Calculated properties

C₃Se₈ (space group No. 2) by DFT (LDA) → calculated smallest direct gap 1.149 eV
C54 Al₂Ru, +3.6% uniaxial strain along [010], other dimensions held by sX-LDA → calculated smallest direct gap 1.358 eV
YSrF₅ (space group No. 123) by GW (G0W0 from PBEsol) → calculated smallest direct gap 9.867 eV
W₂Ca₆N₆O (space group No. 148) by DD-r2SCANH → calculated smallest direct gap 2.902 eV, median energy of the optical transitions 6.833 eV
chlorotrifluoromethane (CClF₃) (space group No. 36), at 1 GPa by rVV10 → calculated smallest direct gap 6.264 eV
AlLiC₄N₄ (space group No. 215) by SCAN+rVV10 → calculated smallest direct gap 6.608 eV
aluminum monoxide (AlO) (space group No. 92) by DSH → calculated smallest direct gap 5.155 eV
TiHf₂SiO₈ (space group No. 10), at 3 GPa by SCAN0 → calculated smallest direct gap 4.949 eV
CdMg3Se2Te2 (space group R3m) by DFT (PBEsol) → calculated smallest direct gap 1.149 eV
Pt₂HfSe₆ (space group No. 12) by mTASK → calculated smallest direct gap 1.504 eV
LiScTi2O6 (space group R3) by hybrid DFT (HSE06) → calculated smallest direct gap 5.072 eV
carbon tetrabromide (CBr₄) (space group No. 121), at 3 GPa by HSE06+D3 → calculated smallest direct gap 3.959 eV, hole mass (harmonic mean over directions) 1.057 m_e